Relaxed structures from a DFT study of Ni(tmeda)Cl2 adsorbed on Al/Ni-terminated NiAl(110) precovered with 5.5 C2H5 per nm²

They can include metastable forms and reference structures, such as a clean host or a free molecule. Learned potentials proposed many of the starting structures, and made any amorphous part.

A slab (Al56C18H45Ni56), relaxed in rev-vdW-DF2 with the first 56 atoms held:
175
Lattice="14.112 0 0 -4.704 11.6418 0 0 0 25" pbc="T T F"
Ni 0 0 6
Ni 7.056 0 6
Al 4.704 0.832 6
Al 11.76 0.832 6
Ni 2.352 1.663 6
Ni 9.408 1.663 6
Al 0 2.495 6
Al 7.056 2.495 6
Ni 4.704 3.326 6
Ni 11.76 3.326 6
Al 2.352 4.158 6
Al 9.408 4.158 6
Ni 0 4.989 6
Ni 7.056 4.989 6
Al -2.352 5.821 6
Al 4.704 5.821 6
Ni 2.352 6.652 6
Ni 9.408 6.652 6
Al 0 7.484 6
Al 7.056 7.484 6
Ni -2.352 8.316 6
Ni 4.704 8.316 6
Al 2.352 9.147 6
Al 9.408 9.147 6
Ni 0 9.979 6
Ni 7.056 9.979 6
Al -2.352 10.81 6
Al 4.704 10.81 6
Ni 3.528 0 8.037
Ni 10.584 0 8.037
Al 1.176 0.832 8.037
Al 8.232 0.832 8.037
Ni 5.88 1.663 8.037
Ni 12.936 1.663 8.037
Al 3.528 2.495 8.037
Al 10.584 2.495 8.037
Ni 1.176 3.326 8.037
Ni 8.232 3.326 8.037
Al -1.176 4.158 8.037
Al 5.88 4.158 8.037
Ni 3.528 4.989 8.037
Ni 10.584 4.989 8.037
Al 1.176 5.821 8.037
Al 8.232 5.821 8.037
Ni -1.176 6.652 8.037
Ni 5.88 6.652 8.037
Al 3.528 7.484 8.037
Al 10.584 7.484 8.037
Ni 1.176 8.316 8.037
Ni 8.232 8.316 8.037
Al -1.176 9.147 8.037
Al 5.88 9.147 8.037
Ni -3.528 9.979 8.037
Ni 3.528 9.979 8.037
Al 1.176 10.81 8.037
Al 8.232 10.81 8.037
Al 11.812 0.822 10.048
Ni 9.435 1.665 9.999
Al 0.006 2.449 10.044
Al 2.376 4.162 10.021
Ni 7.076 4.949 10.032
Ni -0.025 4.972 10.041
Al 4.717 5.793 10.002
Al 11.76 5.784 10.037
Ni 9.394 6.605 10.025
Ni 2.341 6.676 10.011
Al -2.338 10.765 10.024
Al 4.724 10.785 10.04
Ni -4.677 11.589 10.044
Al 4.752 0.815 10.053
Ni 2.397 1.682 10.104
Al 7.087 2.48 10.099
Ni 4.705 3.271 10.113
Ni 11.796 3.294 10.111
Al 9.412 4.112 10.104
Al 0.024 7.477 10.113
Al 7.091 7.467 10.094
Ni -2.294 8.3 10.102
Ni 4.756 8.299 10.086
Al 2.368 9.129 10.116
Al 9.407 9.101 10.073
Ni 7.037 9.923 10.091
Ni 2.364 11.592 10.114
Ni 0.029 9.955 10.194
Ni 3.495 0.016 11.864
Ni 1.199 3.365 11.882
Ni 3.57 4.977 11.926
Ni 5.869 6.549 11.93
Ni 5.959 11.631 11.916
Al 8.332 0.828 12.04
Ni 5.907 1.636 12.018
Ni 10.582 4.955 12.019
Ni -1.186 6.59 11.995
Al 10.551 7.445 11.998
Ni 3.631 9.949 12.018
Ni -3.497 9.959 11.996
Al 1.16 0.815 12.085
Ni 13.038 1.626 12.132
Al 10.625 2.416 12.128
Al 5.894 4.13 12.128
Al 1.235 5.784 12.087
Al 8.23 5.768 12.106
Al 3.55 7.391 12.074
Al 8.252 10.755 12.054
Al -1.139 4.105 12.164
Ni 1.232 8.263 12.212
Ni 8.267 8.257 12.237
Ni 8.257 3.278 12.275
Al 5.927 9.035 12.288
Al -1.158 9.073 12.278
Al 1.259 10.775 12.267
Al 3.503 2.519 12.461
C -1.872 5.211 13.804
H 5.617 1.371 13.856
H 11.129 5.289 13.938
H -1.541 6.282 13.895
H -3.214 10.128 13.866
H 3.882 10.091 13.878
C 5.787 0.258 14.007
C -0.115 1.286 13.986
C 4.895 9.601 14.013
C -2.187 9.665 14.009
H 0.923 0.879 14.141
C 1.287 8.393 14.248
C 8.024 3.34 14.297
C 8.271 8.362 14.271
H 0.004 2.309 14.362
H 5.48 10.443 14.424
H -1.622 10.522 14.417
H 0.106 11.607 14.428
C 3.227 2.542 14.502
H 7.242 2.609 14.53
H 2.205 8.943 14.489
H 9.186 8.905 14.547
H 2.18 2.869 14.633
H 7.612 4.321 14.58
H 0.461 9.045 14.579
H 7.439 9.011 14.588
H 7.87 0.409 14.719
H 4.185 7.617 14.67
H -2.987 7.752 14.739
H 8.356 11.05 14.659
H 2.106 6.438 14.835
H 9.038 6.376 14.817
H 7.267 6.501 14.835
C 13.105 0.476 14.934
H 12.07 0.849 14.922
H 3.282 1.513 14.898
H 9.701 2.072 14.933
H 4.068 4.515 14.924
H 0.34 6.529 14.902
H 10.043 3.812 14.995
H -0.23 4.37 15.013
C -1.327 4.463 15.04
C 6.868 0.126 15.088
C 9.258 3.059 15.149
H 12.365 3.448 15.104
C 1.259 7.106 15.07
C 8.197 7.051 15.052
C 4.728 8.493 15.064
C -2.343 8.578 15.084
H 5.21 3.191 15.197
C 4.149 3.477 15.288
H -1.374 8.139 15.364
H 5.701 8.118 15.409
H 2.236 10.735 15.458
H 4.176 8.855 15.949
H 13.485 0.524 15.972
H 6.65 0.773 15.955
H -1.594 4.995 15.97
H -2.804 8.981 16.002
H 8.226 7.235 16.143
H 8.997 3.073 16.225
H 1.31 7.328 16.154
H 3.906 3.48 16.365

A slab (Al56C18H45Ni56), relaxed in rev-vdW-DF2 with the first 56 atoms held:
175
Lattice="14.112 0 0 -4.704 11.6418 0 0 0 25" pbc="T T F"
Ni 0 0 6
Ni 7.056 0 6
Al 4.704 0.832 6
Al 11.76 0.832 6
Ni 2.352 1.663 6
Ni 9.408 1.663 6
Al 0 2.495 6
Al 7.056 2.495 6
Ni 4.704 3.326 6
Ni 11.76 3.326 6
Al 2.352 4.158 6
Al 9.408 4.158 6
Ni 0 4.989 6
Ni 7.056 4.989 6
Al -2.352 5.821 6
Al 4.704 5.821 6
Ni 2.352 6.652 6
Ni 9.408 6.652 6
Al 0 7.484 6
Al 7.056 7.484 6
Ni -2.352 8.316 6
Ni 4.704 8.316 6
Al 2.352 9.147 6
Al 9.408 9.147 6
Ni 0 9.979 6
Ni 7.056 9.979 6
Al -2.352 10.81 6
Al 4.704 10.81 6
Ni 3.528 0 8.037
Ni 10.584 0 8.037
Al 1.176 0.832 8.037
Al 8.232 0.832 8.037
Ni 5.88 1.663 8.037
Ni 12.936 1.663 8.037
Al 3.528 2.495 8.037
Al 10.584 2.495 8.037
Ni 1.176 3.326 8.037
Ni 8.232 3.326 8.037
Al -1.176 4.158 8.037
Al 5.88 4.158 8.037
Ni 3.528 4.989 8.037
Ni 10.584 4.989 8.037
Al 1.176 5.821 8.037
Al 8.232 5.821 8.037
Ni -1.176 6.652 8.037
Ni 5.88 6.652 8.037
Al 3.528 7.484 8.037
Al 10.584 7.484 8.037
Ni 1.176 8.316 8.037
Ni 8.232 8.316 8.037
Al -1.176 9.147 8.037
Al 5.88 9.147 8.037
Ni -3.528 9.979 8.037
Ni 3.528 9.979 8.037
Al 1.176 10.81 8.037
Al 8.232 10.81 8.037
Al 7.056 2.471 10.031
Al 2.381 4.141 10.01
Al 9.419 4.127 10.037
Ni -0.017 4.955 10.03
Ni 7.074 4.995 10.046
Al -2.321 5.788 10.044
Al 4.724 5.777 9.994
Ni 9.408 6.615 10.047
Ni 2.394 6.653 9.991
Al 9.415 9.093 10.03
Ni 7.048 9.921 10.039
Al -2.331 10.77 10.024
Al 4.744 10.802 10.008
Ni -4.667 11.618 10.027
Al 4.73 0.79 10.078
Al 11.799 0.801 10.101
Ni 2.372 1.659 10.123
Ni 9.5 1.675 10.072
Al -0.004 2.446 10.064
Ni 4.689 3.253 10.122
Al 0.046 7.466 10.13
Al 7.085 7.451 10.078
Ni -2.262 8.293 10.083
Ni 4.712 8.298 10.067
Al 2.357 9.119 10.072
Ni 2.355 11.583 10.065
Ni 11.763 3.269 10.198
Ni 0.016 9.912 10.257
Ni 1.23 3.348 11.871
Ni 8.238 3.306 11.932
Ni 10.55 4.945 11.9
Ni 3.584 4.971 11.903
Ni 5.792 6.58 11.92
Ni -3.507 9.904 11.896
Ni 3.595 10.007 11.91
Ni -1.246 11.594 11.906
Al 8.274 0.861 11.97
Ni 5.932 1.663 12.013
Al 1.257 5.767 12.022
Ni -1.13 6.587 12.026
Al 10.628 7.452 12.033
Ni 8.284 8.258 12.048
Al 8.281 10.708 12.035
Ni 5.924 11.58 11.992
Ni 12.976 1.605 12.075
Al 5.92 4.127 12.126
Ni 1.334 8.28 12.13
Al 5.917 9.06 12.126
Al 1.174 0.743 12.229
Al -1.126 4.114 12.192
Al 3.534 7.399 12.167
Al 1.244 10.817 12.241
Al 8.255 5.752 12.274
Al 3.528 2.503 12.444
Al 10.589 2.419 12.505
Al -1.151 9.084 12.479
H 5.668 1.441 13.825
C 5.167 10.139 13.753
H 5.48 11.218 13.842
H 13.19 1.675 13.939
C -1.488 5.2 13.934
H -1.209 6.297 13.913
H 4.052 10.205 13.851
C 5.85 0.329 13.973
C 0.13 1.251 13.979
C 7.947 6.819 14.035
H 8.052 7.938 14.005
C 2.266 8.024 14.026
H 11.546 5.226 14.162
H 3.368 8.005 14.215
H 6.888 6.662 14.305
H 4.895 0.026 14.428
H 0.703 2.103 14.369
H 2.008 9.041 14.359
C 3.378 2.625 14.499
C 10.22 2.65 14.528
C -1.239 9.42 14.514
H 7.936 0.608 14.612
H 9.127 2.802 14.598
H -1.442 10.501 14.61
H 2.378 3.057 14.674
H 1.944 5.96 14.682
H 8.909 10.904 14.692
H 10.658 3.629 14.777
H 3.348 1.6 14.909
H 0.332 4.412 14.901
H 4.377 4.528 14.897
H 9.928 6.438 14.902
H 0.553 7.037 14.947
H -3.296 8.793 14.909
H -0.227 9.256 14.924
C 0.131 0.112 15.009
C 6.975 0.238 15.01
C 1.649 6.986 14.962
C 5.696 9.443 15.027
H 5.448 3.13 15.075
C -0.739 4.553 15.113
C 8.865 6.287 15.146
H 5.445 8.371 15.051
H 6.793 9.52 15.089
C 4.413 3.479 15.237
H -3.56 11.35 15.159
H -1.159 3.561 15.335
H 8.719 5.207 15.302
H -2.088 7.563 15.321
C -2.283 8.646 15.319
H 11.723 1.309 15.423
H 2.437 10.847 15.357
H 10.07 0.688 15.501
C 10.671 1.608 15.553
H 6.747 0.851 15.9
H 5.275 9.91 15.934
H 13.868 0.456 15.99
H -0.825 5.162 16.03
H 1.978 7.142 16.006
H 8.672 6.799 16.105
H 4.239 3.476 16.327
H -2.307 8.97 16.375
H 10.568 1.992 16.583

A slab (Al56C18H45Ni56), relaxed in rev-vdW-DF2 with the first 56 atoms held:
175
Lattice="14.112 0 0 -4.704 11.6418 0 0 0 25" pbc="T T F"
Ni 0 0 6
Ni 7.056 0 6
Al 4.704 0.832 6
Al 11.76 0.832 6
Ni 2.352 1.663 6
Ni 9.408 1.663 6
Al 0 2.495 6
Al 7.056 2.495 6
Ni 4.704 3.326 6
Ni 11.76 3.326 6
Al 2.352 4.158 6
Al 9.408 4.158 6
Ni 0 4.989 6
Ni 7.056 4.989 6
Al -2.352 5.821 6
Al 4.704 5.821 6
Ni 2.352 6.652 6
Ni 9.408 6.652 6
Al 0 7.484 6
Al 7.056 7.484 6
Ni -2.352 8.316 6
Ni 4.704 8.316 6
Al 2.352 9.147 6
Al 9.408 9.147 6
Ni 0 9.979 6
Ni 7.056 9.979 6
Al -2.352 10.81 6
Al 4.704 10.81 6
Ni 3.528 0 8.037
Ni 10.584 0 8.037
Al 1.176 0.832 8.037
Al 8.232 0.832 8.037
Ni 5.88 1.663 8.037
Ni 12.936 1.663 8.037
Al 3.528 2.495 8.037
Al 10.584 2.495 8.037
Ni 1.176 3.326 8.037
Ni 8.232 3.326 8.037
Al -1.176 4.158 8.037
Al 5.88 4.158 8.037
Ni 3.528 4.989 8.037
Ni 10.584 4.989 8.037
Al 1.176 5.821 8.037
Al 8.232 5.821 8.037
Ni -1.176 6.652 8.037
Ni 5.88 6.652 8.037
Al 3.528 7.484 8.037
Al 10.584 7.484 8.037
Ni 1.176 8.316 8.037
Ni 8.232 8.316 8.037
Al -1.176 9.147 8.037
Al 5.88 9.147 8.037
Ni -3.528 9.979 8.037
Ni 3.528 9.979 8.037
Al 1.176 10.81 8.037
Al 8.232 10.81 8.037
Al 4.757 0.825 10.042
Ni 11.766 3.268 10.044
Ni 7.078 4.971 10.04
Al 4.744 5.805 10.034
Ni 9.437 6.613 10.03
Al 2.379 9.14 10.017
Ni -0.037 9.943 10.015
Ni 7.095 9.934 10.031
Al 4.749 10.784 10.006
Ni 9.388 11.585 10.027
Ni 7.114 0.017 10.053
Al 11.788 0.804 10.082
Ni 9.406 1.631 10.069
Ni 2.39 1.655 10.057
Al 0.004 2.436 10.082
Al 7.066 2.469 10.068
Ni 4.714 3.3 10.146
Al 2.381 4.133 10.09
Al 9.467 4.146 10.053
Ni 0.048 4.937 10.111
Al 11.778 5.758 10.081
Al 0.016 7.42 10.055
Al 7.105 7.478 10.094
Ni -2.321 8.268 10.103
Ni 4.719 8.263 10.111
Al 9.421 9.092 10.111
Al -2.362 10.754 10.052
Ni 2.401 6.653 10.186
Ni 8.299 3.323 11.914
Ni 3.583 5.064 11.946
Ni 1.197 8.366 11.881
Ni 3.593 10.011 11.884
Ni -1.102 11.64 11.876
Al 1.173 0.757 11.997
Ni 1.2 3.248 12.027
Ni -1.162 6.581 12.005
Ni 5.936 6.645 11.985
Al 1.202 10.753 12.04
Ni 5.86 11.561 11.961
Ni 5.909 1.614 12.07
Al 10.6 2.414 12.109
Al -1.159 4.038 12.056
Al 5.951 4.117 12.133
Al 8.3 5.759 12.076
Al 10.598 7.384 12.068
Al 5.924 9.127 12.133
Ni -3.519 9.925 12.062
Al 8.232 10.734 12.118
Ni 12.93 1.552 12.237
Al 1.201 5.779 12.234
Al -1.152 9.113 12.222
Al 8.265 0.774 12.316
Al 3.548 2.414 12.263
Ni 10.654 4.89 12.251
Ni 8.286 8.222 12.295
Al 3.525 7.596 12.438
C 5.212 5.187 13.753
H 4.095 5.289 13.831
H -0.848 6.703 13.842
H 1.451 3.296 13.907
H 5.548 6.257 13.853
H -3.129 10.139 13.91
C 7.197 1.289 14.048
H 6.153 1.717 13.971
C 2.5 2.879 14.008
C 0.239 6.394 13.967
C -2.057 9.775 13.987
H -1.516 10.701 14.248
C 12.954 1.466 14.278
C 10.888 4.885 14.277
H 0.709 7.346 14.264
C 8.401 8.015 14.321
H 7.769 2.137 14.455
H 3.031 3.731 14.457
C 3.37 7.81 14.489
H 13.657 0.669 14.571
H 1.835 0.877 14.635
H -0.686 2.405 14.606
H 11.679 4.168 14.554
H 11.286 5.871 14.559
H 7.606 7.307 14.604
H 9.351 7.529 14.596
H 2.487 8.459 14.619
H 11.135 0.322 14.714
H 1.824 10.938 14.702
H 10.915 2.071 14.832
H 9.218 3.595 14.864
H -0.19 4.448 14.906
H 8.842 5.323 14.926
H 3.095 6.832 14.923
H 4.819 9.409 14.851
H 9.046 10.025 14.913
C 11.634 1.256 15.017
C 2.428 1.725 15.017
C 5.676 4.472 15.042
H -2.522 7.852 14.954
H 7.287 9.797 14.951
C 7.15 0.136 15.06
H 5.271 3.45 15.103
H 6.772 4.39 15.083
C 9.639 4.584 15.101
C 8.249 9.297 15.136
H 3.431 1.329 15.245
C 0.267 5.419 15.154
H 5.452 7.794 15.213
C -2.011 8.802 15.174
H 3.449 11.364 15.249
C 4.545 8.42 15.257
H -0.974 8.558 15.45
H 1.301 5.218 15.475
H 5.341 5.022 15.938
H 6.732 0.47 16.027
H 1.961 2.043 15.966
H -0.281 5.826 16.021
H 11.8 1.216 16.111
H -2.502 9.236 16.063
H 9.871 4.602 16.184
H 8.303 9.078 16.22
H 4.307 8.563 16.326

A slab (Al56C18H45Ni56), relaxed in rev-vdW-DF2 with the first 56 atoms held:
175
Lattice="14.112 0 0 -4.704 11.6418 0 0 0 25" pbc="T T F"
Ni 0 0 6
Ni 7.056 0 6
Al 4.704 0.832 6
Al 11.76 0.832 6
Ni 2.352 1.663 6
Ni 9.408 1.663 6
Al 0 2.495 6
Al 7.056 2.495 6
Ni 4.704 3.326 6
Ni 11.76 3.326 6
Al 2.352 4.158 6
Al 9.408 4.158 6
Ni 0 4.989 6
Ni 7.056 4.989 6
Al -2.352 5.821 6
Al 4.704 5.821 6
Ni 2.352 6.652 6
Ni 9.408 6.652 6
Al 0 7.484 6
Al 7.056 7.484 6
Ni -2.352 8.316 6
Ni 4.704 8.316 6
Al 2.352 9.147 6
Al 9.408 9.147 6
Ni 0 9.979 6
Ni 7.056 9.979 6
Al -2.352 10.81 6
Al 4.704 10.81 6
Ni 3.528 0 8.037
Ni 10.584 0 8.037
Al 1.176 0.832 8.037
Al 8.232 0.832 8.037
Ni 5.88 1.663 8.037
Ni 12.936 1.663 8.037
Al 3.528 2.495 8.037
Al 10.584 2.495 8.037
Ni 1.176 3.326 8.037
Ni 8.232 3.326 8.037
Al -1.176 4.158 8.037
Al 5.88 4.158 8.037
Ni 3.528 4.989 8.037
Ni 10.584 4.989 8.037
Al 1.176 5.821 8.037
Al 8.232 5.821 8.037
Ni -1.176 6.652 8.037
Ni 5.88 6.652 8.037
Al 3.528 7.484 8.037
Al 10.584 7.484 8.037
Ni 1.176 8.316 8.037
Ni 8.232 8.316 8.037
Al -1.176 9.147 8.037
Al 5.88 9.147 8.037
Ni -3.528 9.979 8.037
Ni 3.528 9.979 8.037
Al 1.176 10.81 8.037
Al 8.232 10.81 8.037
Al -0.002 2.452 10.048
Al 2.373 4.144 10.009
Ni -0.03 4.944 10.01
Al -2.336 5.805 10.016
Al 4.741 5.775 10.001
Ni 2.405 6.653 10.033
Al 9.427 9.122 9.985
Ni 7.039 9.949 10.021
Al -2.331 10.785 10.013
Al 4.73 10.792 10.004
Ni -4.681 11.635 10.009
Al 4.723 0.792 10.092
Al 11.804 0.812 10.108
Ni 2.381 1.673 10.108
Ni 9.494 1.658 10.064
Al 7.085 2.49 10.062
Ni 4.697 3.256 10.092
Al 9.443 4.123 10.1
Ni 7.124 4.976 10.131
Ni 9.391 6.597 10.088
Al 7.064 7.447 10.06
Al 0.037 7.463 10.099
Ni -2.272 8.309 10.092
Ni 4.691 8.293 10.082
Al 2.355 9.116 10.091
Ni 2.335 11.584 10.061
Ni 11.783 3.28 10.187
Ni 0.002 9.921 10.225
Ni 1.204 3.327 11.879
Ni 3.58 4.959 11.881
Ni 5.82 6.586 11.932
Ni 8.273 8.351 11.901
Ni -3.531 9.963 11.889
Ni 3.605 10.012 11.935
Ni -1.276 11.581 11.925
Al 8.255 0.827 11.952
Ni 5.945 1.663 12
Ni 10.626 5.079 11.951
Al 1.217 5.739 12.01
Ni -1.159 6.6 11.979
Al 10.562 7.537 12.024
Ni 5.914 11.55 11.979
Ni 13.06 1.634 12.145
Ni 8.269 3.31 12.063
Al 5.902 4.122 12.126
Ni 1.233 8.261 12.07
Al 5.933 9.038 12.148
Al 8.276 10.76 12.053
Al 1.164 0.762 12.156
Al -1.126 4.123 12.176
Al 1.214 10.777 12.234
Al 10.634 2.379 12.271
Al 3.534 7.378 12.287
Al 3.522 2.502 12.443
Al 8.227 5.857 12.457
Al -1.21 9.096 12.482
C -1.854 5.292 13.788
C 5.18 10.168 13.761
H 8.597 3.503 13.851
H 11.146 5.378 13.904
H -1.524 6.364 13.867
H 1.411 8.386 13.929
H 4.073 10.278 13.886
H 5.541 11.224 13.882
C 5.573 0.104 14.019
H 5.803 1.205 13.954
C -0.104 1.302 14.019
C 9.564 2.909 13.978
C 2.416 7.865 14.012
H 4.486 0.085 14.205
H 0.964 0.994 14.185
H -0.079 2.333 14.394
H 10.203 3.675 14.437
C 7.956 6.369 14.44
C 3.314 2.615 14.493
H 6.855 6.385 14.546
H 8.259 7.434 14.452
H 3.027 8.657 14.469
C -1.302 8.955 14.541
H 8.577 1.053 14.598
H 2.345 3.129 14.629
H 1.646 5.882 14.596
H 8.545 10.986 14.668
H 10.964 7.778 14.81
H 12.127 0.688 14.946
H 3.183 1.597 14.9
H 4.544 4.386 14.873
H -0.605 8.164 14.868
H -3.39 9.527 14.864
H -0.895 9.904 14.924
C 13.19 0.409 14.957
C 9.245 1.826 15.011
H -0.222 4.519 15.048
C 2.255 6.708 15.005
H 5.336 8.335 14.98
H 6.807 9.313 14.974
C 5.708 9.372 14.978
H 12.395 3.566 15.15
C -1.321 4.59 15.057
C -2.688 8.726 15.148
H 2.683 11.129 15.119
H 5.382 2.861 15.197
C 4.403 3.365 15.265
H 3.229 6.268 15.268
C 1.594 11.195 15.257
H 10.153 1.315 15.367
H 1.241 10.182 15.499
C 8.577 5.644 15.634
H 9.676 5.597 15.574
H 8.207 4.612 15.73
H 8.732 2.247 15.895
H 1.768 7.043 15.939
H 5.393 9.85 15.923
H 13.556 0.481 15.998
H -1.615 5.146 15.964
H 6.118 0.189 16.142
H 4.157 3.454 16.338
H -2.65 8.681 16.251
H 8.332 6.163 16.578

A slab (Al56C24Cl2H61N2Ni57, net moment 0.8 μB), relaxed in rev-vdW-DF2 with the first 56 atoms held:
202
Lattice="14.112 0 0 -4.704 11.6418 0 0 0 30" pbc="T T F"
Ni 0 0 6
Ni 7.056 0 6
Al 4.704 0.832 6
Al 11.76 0.832 6
Ni 2.352 1.663 6
Ni 9.408 1.663 6
Al 0 2.495 6
Al 7.056 2.495 6
Ni 4.704 3.326 6
Ni 11.76 3.326 6
Al 2.352 4.158 6
Al 9.408 4.158 6
Ni 0 4.989 6
Ni 7.056 4.989 6
Al -2.352 5.821 6
Al 4.704 5.821 6
Ni 2.352 6.652 6
Ni 9.408 6.652 6
Al 0 7.484 6
Al 7.056 7.484 6
Ni -2.352 8.316 6
Ni 4.704 8.316 6
Al 2.352 9.147 6
Al 9.408 9.147 6
Ni 0 9.979 6
Ni 7.056 9.979 6
Al -2.352 10.81 6
Al 4.704 10.81 6
Ni 3.528 0 8.037
Ni 10.584 0 8.037
Al 1.176 0.832 8.037
Al 8.232 0.832 8.037
Ni 5.88 1.663 8.037
Ni 12.936 1.663 8.037
Al 3.528 2.495 8.037
Al 10.584 2.495 8.037
Ni 1.176 3.326 8.037
Ni 8.232 3.326 8.037
Al -1.176 4.158 8.037
Al 5.88 4.158 8.037
Ni 3.528 4.989 8.037
Ni 10.584 4.989 8.037
Al 1.176 5.821 8.037
Al 8.232 5.821 8.037
Ni -1.176 6.652 8.037
Ni 5.88 6.652 8.037
Al 3.528 7.484 8.037
Al 10.584 7.484 8.037
Ni 1.176 8.316 8.037
Ni 8.232 8.316 8.037
Al -1.176 9.147 8.037
Al 5.88 9.147 8.037
Ni -3.528 9.979 8.037
Ni 3.528 9.979 8.037
Al 1.176 10.81 8.037
Al 8.232 10.81 8.037
Al 4.698 0.796 10.031
Al 0.021 2.478 10.003
Al 7.05 2.473 10.005
Ni 11.736 3.319 10.02
Ni 0.033 4.986 10.004
Al 0.001 7.441 10.025
Al 7.088 7.462 10.046
Al 2.409 9.142 10.007
Al 9.454 9.12 10.006
Ni -0.008 9.924 10.03
Al 4.719 10.76 10.048
Ni 7.143 0.008 10.055
Al 11.763 0.813 10.066
Ni 9.39 1.632 10.113
Ni 4.658 3.278 10.059
Al 2.383 4.149 10.068
Al 9.425 4.131 10.056
Ni 7.094 4.998 10.052
Al -2.324 5.801 10.094
Al 4.709 5.77 10.088
Ni 2.389 6.632 10.127
Ni 9.438 6.619 10.147
Ni 4.7 8.23 10.067
Ni 7.134 9.999 10.069
Al -2.345 10.784 10.078
Ni 2.338 1.62 10.155
Ni -2.308 8.273 10.155
Ni -4.671 11.635 10.212
Ni 1.222 8.297 11.816
Ni 5.904 1.616 11.902
Ni 12.986 1.723 11.892
Ni 8.173 3.229 11.892
Ni 1.184 3.306 11.914
Ni 8.279 8.368 11.912
Ni -3.578 9.953 11.943
Al -1.13 4.122 12.04
Al 5.893 4.082 12.009
Ni 10.605 4.958 12.024
Ni 5.907 6.6 11.986
Al 5.932 9.113 11.986
Ni 3.554 9.935 12.021
Al 1.225 10.789 11.957
Ni -1.125 11.611 11.976
Ni 5.785 11.604 11.955
Ni 3.515 4.968 12.127
Al 1.143 5.763 12.142
Ni -1.062 6.637 12.094
Al 10.63 2.446 12.168
Al 3.542 2.455 12.249
Al 8.219 5.768 12.207
Al 10.661 7.414 12.173
Al 3.593 7.469 12.248
Al -1.089 9.135 12.223
Al 8.169 10.87 12.331
Al 1.173 0.856 12.489
Al 8.21 0.757 12.564
C 10.068 3.576 13.836
H 10.288 4.692 13.85
H 6.196 6.575 13.832
C 9.893 8.523 13.766
H 8.779 8.602 13.844
H 10.21 9.599 13.86
H 3.234 9.717 13.893
H -1.194 11.284 13.875
H 8.97 3.553 13.97
C 7.242 6.16 14.009
C -0.19 6.443 14.01
C 3.425 8.609 13.994
C -1.023 10.179 14.022
H 6.38 11.396 14.1
H 0.898 6.328 14.239
C 7.479 11.248 14.246
H -0.375 7.482 14.312
H 2.475 8.25 14.426
H 12.548 0.619 14.478
Cl 4.316 2.223 14.528
Cl 3.329 5.234 14.501
H 7.739 7.032 14.461
H 1.106 10.473 14.493
C 1.182 0.796 14.552
H 6.728 0.99 14.632
C 7.829 1.006 14.582
H 6.67 4.121 14.649
H 5.486 8.948 14.611
H -1.941 9.881 14.555
H -2.022 5.508 14.745
H 8.1 2.053 14.788
H -0.606 4.441 14.768
H -4.096 11.547 14.85
H 2.218 0.62 14.87
H -0.366 2.296 14.921
C -0.942 5.477 14.926
H 11.821 3.002 15.024
C 10.377 7.799 15.041
C 4.581 8.441 14.98
C 0.188 10.067 14.954
H 1.287 2.915 15.056
C 10.726 2.98 15.093
C 7.086 5.056 15.063
H 10.022 6.756 15.067
H 4.839 7.384 15.131
H -2.636 7.767 15.093
H 10.434 1.93 15.232
H 0.414 9.026 15.234
C 0.648 2.037 15.26
H 7.387 9.293 15.274
H 8.06 4.803 15.513
C 7.688 10.336 15.46
H 4.778 11.494 15.482
C 8.42 0.088 15.653
H 3.181 10.771 15.704
H 8.744 10.313 15.769
H 6.406 5.368 15.878
H 0.036 10.634 15.891
H 10.433 3.535 16.005
H -0.78 5.718 15.994
H 10.008 8.302 15.952
H 4.352 8.886 15.966
Ni 3.752 3.715 16.116
H 7.104 10.689 16.33
H 0.601 1.902 16.36
H 1.58 5.958 16.444
H 5.921 1.453 16.555
H 8.354 0.542 16.66
H 3.652 0.725 16.754
H 3.761 6.718 16.875
H 0.975 4.439 17.151
H 6.462 2.952 17.343
C 1.591 5.327 17.34
C 5.829 2.063 17.46
N 4.421 2.478 17.636
N 2.981 4.912 17.617
C 3.569 1.27 17.7
H 2.517 1.549 17.836
C 3.812 6.121 17.791
H 4.861 5.848 17.963
H 1.174 5.895 18.195
H 6.173 1.474 18.333
H 3.888 0.616 18.535
H 3.445 6.725 18.645
H 2.139 3.409 18.809
C 3.011 4.078 18.84
C 4.293 3.272 18.878
H 5.163 3.941 18.938
H 2.914 4.707 19.747
H 4.318 2.615 19.77
